DFT results

When orthorhombic YSc2AlN4 (Pmm2) is calculated with DFT-PBE (remark: doubtful: it includes the strain energy of another functional's geometry), the ΔE_mix vs. Pmmm YSc3N4 and Pmmm YAl3N4 is 64.84 meV/atom.